Q: What does r2SCAN meta-GGA give for BaBePuN3 (P2_1/m)?
A: The Ba-site V_zz is -16.1 ×10²¹ V/m², the barium electric field gradient (EFG) asymmetry parameter is 0.55, the magnitude of the Ba quadrupole coupling constant is 91.7 MHz, the highest-frequency Ba NQR line is 48.1 MHz, the Be-site V_zz is -0.56 ×10²¹ V/m² and the beryllium electric field gradient (EFG) asymmetry parameter is 0.00.

Task: estimate the r2SCAN meta-GGA result for Ba2Mg3Zn (R-3m).
Answer: Ba 5p orbital occupancy per atom 6.0, occupied Ba 5p band center relative to the Fermi level -14.10 eV, Zn 3d orbital occupancy per atom 10 and occupied Zn 3d band center relative to the Fermi level -7.01 eV

Q: What does r2SCAN meta-GGA give for Yb2IrIn8 (P4/mmm)?
A: The orbital-resolved DOS at E_F for Yb 5d (eV⁻¹ per Yb atom) is 0.40, the orbital-resolved DOS at E_F for Yb 4f (eV⁻¹ per Yb atom) is 0.47, the orbital-resolved DOS at E_F for Ir 5d (eV⁻¹ per Ir atom) is 0.29, the orbital-resolved DOS at E_F for In 5s (eV⁻¹ per In atom) is 0.040 and the orbital-resolved DOS at E_F for In 5p (eV⁻¹ per In atom) is 0.21.

Q: What does r2SCAN+rVV10 give for cubic perovskite CsPbCl3?
A: The valence-band separation E_v1 − E_v2 is 2.24 eV.